polar orthorhombic (Pca21) HfO2 with Sc on 12.5% of the cation sites and W on 6.25% of the cation sites, stress-free, one quasi-random Hf26Sc4W2O64 cell, uniform polarization reversal with oxygen crossing the cation planes, through Pbcm; r²SCAN+rVV10; average anion displacement during polarization switching, measured against the cations 0.711 Å; path-averaged effective charge of an anion -2.05 e
Hf₀.₅Zr₀.₅O₂ (polar orthorhombic, No. 29) doped with Sc and W on 6.25% and 3.12% of the cation sites respectively, stress-free, one quasi-random Zr15Hf14Sc2WO64 cell, uniform polarization reversal with the polar and spacer layers swapping roles; r²SCAN+rVV10; average anion displacement during polarization switching, measured against the cations 0.568 Å; path-averaged effective charge of an anion -1.96 e
polar orthorhombic (Pca21) HfO2 with Ca on 3.12% of the cation sites and Ta on 6.25% of the cation sites, stress-free, one quasi-random Hf29Ta2CaO64 cell, uniform polarization reversal through the tetragonal structure; r²SCAN+rVV10; average anion displacement during polarization switching, measured against the cations 0.574 Å; path-averaged effective charge of an anion -1.95 e
ZrO₂:Ce (Pca2₁, Ce on 12.5% of cation sites), (111) film at -2% biaxial strain, one quasi-random Zr28Ce4O64 cell, uniform polarization reversal with the polar and spacer layers swapping roles; r²SCAN+rVV10; average anion displacement during polarization switching, measured against the cations 0.530 Å; path-averaged effective charge of an anion -1.97 e
wz-GaN:Be,Zr with 4.17% Be and 4.17% Zr as percentages of all cation sites, stress-free, one quasi-random Ga44Be2Zr2N48 cell, uniform polarization reversal through the layered hexagonal structure; r²SCAN+rVV10; average anion displacement during polarization switching, measured against the cations 1.264 Å; path-averaged effective charge of an anion -2.97 e
wurtzite Al0.67Sc0.33N with Hf on 8.33% of the cation sites and C on 8.33% of the anion sites, stress-free, one quasi-random Al28Sc16Hf4C4N44 cell, uniform polarization reversal through the layered hexagonal structure; r²SCAN+rVV10; average anion displacement during polarization switching, measured against the cations 0.886 Å; path-averaged effective charge of an anion -3.11 e
polar orthorhombic (Pca21) ZrO2 with In on 6.25% of the cation sites and compensating vacancies on 1.56% of the O sites, (111) film at +2% biaxial strain, one quasi-random Zr30In2O63 cell, uniform polarization reversal with oxygen crossing the cation planes, through Pbcm; r²SCAN+rVV10; average anion displacement during polarization switching, measured against the cations 0.776 Å; path-averaged effective charge of an anion -2.03 e
Hf₀.₅Zr₀.₅O₂:Ti (Pca2₁, Ti on 12.5% of cation sites), (111) film at -2% biaxial strain, one quasi-random Hf14Zr14Ti4O64 cell, uniform polarization reversal with oxygen crossing the cation planes, through Pbcm; r²SCAN+rVV10; average anion displacement during polarization switching, measured against the cations 0.655 Å; path-averaged effective charge of an anion -2.02 e
wurtzite AlN with Mg on 16.7% of the cation sites and Hf on 16.7% of the cation sites, (0001) film at -2% biaxial strain, one quasi-random Al32Mg8Hf8N48 cell, uniform polarization reversal through the layered hexagonal structure; r²SCAN+rVV10; average anion displacement during polarization switching, measured against the cations 1.218 Å; path-averaged effective charge of an anion -2.94 e
polar orthorhombic (Pca21) ZrO₂ with Er on 6.25% of the cation sites and compensating vacancies on 1.56% of the O sites, (111) film at -2% biaxial strain, one quasi-random Zr30Er2O63 cell, uniform polarization reversal through the tetragonal structure; r²SCAN+rVV10; average anion displacement during polarization switching, measured against the cations 0.547 Å; path-averaged effective charge of an anion -1.98 e
polar orthorhombic (Pca21) HfO₂ with Li on 6.25% of the cation sites and compensating vacancies on 4.69% of the O sites, stress-free, one quasi-random Hf30Li2O61 cell, uniform polarization reversal through the tetragonal structure; r²SCAN+rVV10 (remark: the tetragonal structure is distorted); average anion displacement during polarization switching, measured against the cations 0.446 Å; path-averaged effective charge of an anion -1.95 e
Hf₀.₅Zr₀.₅O₂ (polar orthorhombic, No. 29) doped with Sr and Ta on 6.25% and 12.5% of the cation sites respectively, stress-free, one quasi-random Hf13Zr13Ta4Sr2O64 cell, uniform polarization reversal with oxygen crossing the cation planes, through Pbcm; r²SCAN+rVV10; average anion displacement during polarization switching, measured against the cations 0.766 Å; path-averaged effective charge of an anion -2.01 e